Calculations on Ba4Pd2Bi5 (P2/m, no. 10) with r²SCAN+rVV10 yield a ⟨V_Bader⟩(Ba) of 29.3 Å3, a ⟨V_Bader⟩(Pd) of 28.9 Å3 and a ⟨V_Bader⟩(Bi) of 40.8 Å3.
Calculations on K2MgSnPo4 (I-42m) with r²SCAN shifted to the HSE06 gap with spin–orbit coupling yield a n(0) of 2.98, an ion-clamped dielectric constant of 8.85, an optical constant n at 589 nm of 2.64, a long-wavelength birefringence of 0.422, a birefringence at a wavelength of 589 nm of 0.124 and an energy at which direct absorption first reaches 1 per micrometre of 1.32 eV.
With r2SCAN meta-GGA, we obtain for Y6Pd5Au (Immm, no. 71) a ΔEf of -0.89 eV per atom.
With r²SCAN+rVV10, we obtain for Na4DySc3Te8 (R-3m, no. 166) an electron density-of-states effective mass of 1.7 m₀, an electron effective density of states (Nc) at 300 K of 5.4e+19 cm⁻³, a CB1–CB2 separation of 0.00 eV, a hole effective mass mh* of 0.44 m₀, a density of states effective mass of holes of 0.99 m₀ and an effective DOS Nv (T = 300 K) of 2.5e+19 cm⁻³.
Calculations on Sr2IrSi (Amm2, no. 38) with r2SCAN meta-GGA yield a DOS at EF with SOC of 0.46 per eV per atom.
Calculations on Ni2PdTe6 (P-31m, no. 162) with r²SCAN+rVV10 yield a n(Ni 3d) per atom summed over filled states of 8.8, a normalized first moment of the occupied Ni 3d projected density of states about EF of -2.52 eV, a n(Pd 4d) per atom summed over filled states of 9.1, a normalized first moment of the occupied Pd 4d projected density of states about EF of -3.87 eV, a n(Te 5s) per atom summed over filled states of 1.9 and a normalized first moment of the occupied Te 5s projected density of states about EF of -11.77 eV.
Calculations on Y3Ga2Al (Pnma, no. 62) with r2SCAN meta-GGA yield a ⟨V_Bader⟩(Y) of 18.7 Å3, a ⟨V_Bader⟩(Ga) of 34.4 Å3 and a ⟨V_Bader⟩(Al) of 20.7 Å3.
Calculations on Eu5Pt2 (C2/c, no. 15) with r2SCAN meta-GGA yield an elastic tensor component C11 of 52.3 GPa, an elastic tensor component C12 of 23.3 GPa, an elastic tensor component C13 of 28.1 GPa, an elastic tensor component C22 of 48.5 GPa, an elastic tensor component C23 of 29.3 GPa and an elastic tensor component C33 of 61.6 GPa.
With r²SCAN+rVV10, we obtain for Ba6Pt2HI3 (C2/m, no. 12) a principal component of the electric field gradient at the hydrogen site of -0.03 ×10²¹ V/m².
Calculations on CsCaZrF7 (Cmcm, no. 63) with HSE06 hybrid DFT yield a theoretical minimum direct band gap of 8.41 eV and a bandgap calculated with spin–orbit coupling (SOC) of 8.41 eV.
With r2SCAN meta-GGA, we obtain for V3Ru (Fm-3m, no. 225) an optical absorption per unit volume of a small spherical particle in water between 400 and 700 nm of 9.2 μm²/μm³ and an optical absorption per unit volume of a small spherical particle in water between 700 and 1350 nm of 3.1 μm²/μm³.
With GW (G₀W₀@HSE06), we obtain for AgHg2GaTe4 (I-42m) a theoretical minimum direct band gap of 0.76 eV, a Z_VBM of 0.75 and a renormalisation factor Z at the conduction-band minimum of 0.77.